Calculated properties

[ωB97M-V//r²SCAN+rVV10] Zr(OEt)4 adsorbed on α-cristobalite SiO2(101) with 4.9 single silanols per nm², coverage 0.61 per nm², intact (remark: the same calculation in r2SCAN+rVV10 missed its lab check; counts from the monomer, though the vapour can be largely dimers): adsorption energy (negative if bound) = -1.48 eV